Task: estimate the r²SCAN result for YNi2Al in No. 59.
Answer: cell volume per atom 16.7 Å³ per atom

Task: estimate the r2SCAN+U result for Na3MgMn2O6 in No. 1.
Answer: cell volume per atom 10.3 Å³ per atom

Q: What does r2SCAN+rVV10 give for C2HCsN8 in No. 7?
A: The cell volume per atom is 13.3 Å³ per atom.

Q: What does r²SCAN give for MgHfRhGa in F-43m?
A: The cell volume per atom is 16.7 Å³ per atom.

Task: estimate the r²SCAN result for Ta2NbBe9 in R-3m.
Answer: cell volume per atom 10.4 Å³ per atom

Q: What does r2SCAN+rVV10 give for CsPu2Cl6 in No. 12?
A: The cell volume per atom is 36.7 Å³ per atom.

Task: estimate the r²SCAN result for Ca2Pd9Ga3 in C2/c.
Answer: cell volume per atom 16.6 Å³ per atom

Q: What does r2SCAN+U give for Ag2CoPdF6 in No. 2?
A: The cell volume per atom is 13.2 Å³ per atom.